triclinic C$_{28}$H$_{18}$N$_{6}$ (P$\bar{1}$) by r2SCAN+rVV10 -> minimum hydrogen–nitrogen bond distance d$_{min}$ 1.02 angstrom, minimum carbon–hydrogen bond distance d$_{min}$ 1.08 angstrom, minimum carbon–nitrogen bond distance d$_{min}$ 1.16 angstrom, first-neighbor distance r(C–C) 1.36 angstrom
YMg6Zn2 (P4/mmm) by r2SCAN meta-GGA -> first-neighbor distance r(Zn–Zn) 2.36 angstrom, minimum magnesium–zinc bond distance d$_{min}$ 2.73 angstrom, first-neighbor distance r(Mg–Mg) 3.06 angstrom, minimum yttrium–zinc bond distance d$_{min}$ 3.28 angstrom
tetragonal YMg$_{2}$Sn (P4/mmm) by r2SCAN meta-GGA -> first-neighbor distance r(Mg–Mg) 3.18 angstrom, minimum yttrium–tin bond distance d$_{min}$ 3.18 angstrom
rhombohedral Rb$_{3}$Pu$_{3}$NbS$_{8}$ (R$\bar{3}$m) by r2SCAN+rVV10 -> minimum niobium–sulfur bond distance d$_{min}$ 2.55 angstrom, minimum plutonium–sulfur bond distance d$_{min}$ 2.77 angstrom, minimum rubidium–sulfur bond distance d$_{min}$ 3.28 angstrom
monoclinic Ca$_{6}$Ag$_{3}$N (P2$_{1}$/c) by r2SCAN meta-GGA -> minimum calcium–nitrogen bond distance d$_{min}$ 2.41 angstrom, minimum calcium–silver bond distance d$_{min}$ 2.96 angstrom
trigonal TiNi$_{3}$Ga$_{2}$ (P$\bar{3}$m1) by r2SCAN meta-GGA -> minimum nickel–gallium bond distance d$_{min}$ 2.46 angstrom, minimum titanium–nickel bond distance d$_{min}$ 2.51 angstrom
GdCl3 (Cmcm) by r2SCAN+rVV10 -> minimum gadolinium–chlorine bond distance d$_{min}$ 2.69 angstrom
NaLiCd2Cl6 (R3) by r2SCAN meta-GGA -> minimum lithium–chlorine bond distance d$_{min}$ 2.58 angstrom, minimum cadmium–chlorine bond distance d$_{min}$ 2.59 angstrom, minimum sodium–chlorine bond distance d$_{min}$ 2.69 angstrom